cesium lead oxide (Cs₂PbO₂) in P-1, triclinic by r2SCAN+rVV10 => energy of formation -1.43 eV/atom
Fe4Rh in R-3m by r2SCAN => energy of formation -0.12 eV/atom
cesium dysprosium zinc telluride (CsDyZnTe₃) in Cmcm, orthorhombic by PBE => energy of formation -1.11 eV/atom
magnesium zinc fluoride (MgZnF₄) in I-4m2, tetragonal by PBE => energy of formation -2.88 eV/atom
Fe7Pt2Ga in Cmmm by r2SCAN => energy of formation -0.15 eV/atom
calcium manganese oxide (Ca₅Mn₄O₁₀) in C2, monoclinic by r2SCAN+U => energy of formation -2.56 eV/atom
strontium nickel uranium oxide (Sr₂NiUO₆) in R-3, rhombohedral by r2SCAN+U => energy of formation -2.93 eV/atom
Cs6AuO2Br in P-6m2 by r2SCAN => energy of formation -1.19 eV/atom
potassium cobalt oxide (K₃CoO₄) in C2/m, monoclinic by r2SCAN+U => energy of formation -1.32 eV/atom
MoNi4Pd4 in I4/mmm by PBE => energy of formation 0.01 eV/atom
LaIrGa in Pnma by r2SCAN => energy of formation -0.85 eV/atom
Ca-Pd-Al compound Ca₂Pd₂Al in C2/c, monoclinic by r2SCAN => energy of formation -0.79 eV/atom
lutetium manganese silicide (LuMnSi) in P4/nmm, tetragonal by r2SCAN => energy of formation -0.64 eV/atom
zirconium chloride (ZrCl) in P-3m1, trigonal by r2SCAN+rVV10 => energy of formation -1.51 eV/atom; vs experimental value: ZrCl (R-3m): formation enthalpy -63 kcal/mol (single crystal, 298.15 K)
KNb₂C₆N₆ in Amm2, orthorhombic by r2SCAN => energy of formation 0.13 eV/atom
rock-salt BaTe in Fm-3m by r2SCAN => energy of formation -2.12 eV/atom; vs experimental value: formation enthalpy -269.6 kJ/mol